When Ba3SrHf2S8 (space group C2) is calculated with r2SCAN, the average distance between each S atom and its closest neighbour is 2.391 angstrom.
When monoclinic Ba4SeS3I4 (space group C2) is calculated with HSE06, the average distance between each S atom and its closest neighbour is 2.146 angstrom and the average distance between each Se atom and its closest neighbour is 2.238 angstrom.
We ran r2SCAN on PbSeS (space group Ima2) and found that its average distance between each S atom and its closest neighbour is 2.234 angstrom.